Computed values

Ca2MgNi4As3 in P-4m2 / r2SCAN meta-GGA / average volume of calcium atoms by Bader partitioning: 13.0 Å^3 / average volume of magnesium atoms by Bader partitioning: 6.1 Å^3 / average volume of nickel atoms by Bader partitioning: 16.2 Å^3 / average volume of arsenic atoms by Bader partitioning: 21.9 Å^3
CrAs3 in Im-3 / r2SCAN meta-GGA / n(Cr 3d) per atom summed over filled states: 4.9 / Cr 3d-band center vs. EF (occupied states): -2.40 eV / n(As 4s) per atom summed over filled states: 1.7 / As 4s-band center vs. EF (occupied states): -11.20 eV / n(As 4p) per atom summed over filled states: 3.4 / As 4p-band center vs. EF (occupied states): -3.51 eV